First-principles data

crystal; system; functional; remark; shortest interfacial H–Ru bond, adsorbate H to surface Ru [angstrom]
H/RuAl(100) (adatom, Al-terminated surface, preadsorbed N(CH3)2 at 3.7 nm⁻²); 1.07 nm² cell; rev-vdW-DF2; the layer has a lower arrangement that the search missed; 1.67